reaction Ru(PhEt)(chd)* + O* → Ru(PhEt)* + cyclo[CH(O)CH2CH2CHCHCH]* on Ru(10-11), PhEt: ethylbenzene, chd: 1,3-cyclohexadiene
functional: rev-vdW-DF2
remark: this method missed its lab check; an adsorbed state has a lower form, perhaps behind a barrier; a lower path, on which other bonds change too, may exist; the path's real top is probably higher; only an estimate, as no saddle converged
activation energy E_a (reference: reactants adsorbed separately): 4.68 eV

HfO₂ (hafnium(IV) oxide) in No. 29, W_Hf defect, charge -1, spin 3/2, about C1 symmetry, nucleus: O with 2 Hf at 2.01 to 2.11 Å and 1 W at 2.07 Å, 2.07 Å from the atom with the most spin
functional: r2SCAN on HSE06 geometries
remark: the electron may be partly the host's own; in a test radical the isotropic part was over 25% off the all-electron value
isotropic ¹⁷O HFCC: -5.47 MHz
¹⁷O anisotropic HFCC A_aniso (A∥ = A_iso + 2A_aniso): 2.06 MHz